Computed values

[PET-MAD-S 1.6 (machine-learned potential)] ordered BaSrSi0.5Ge0.5 [P-4m2, #115]: mixing energy relative to BaSrSi and BaSrGe in the F-43m structure = -0.470 meV per atom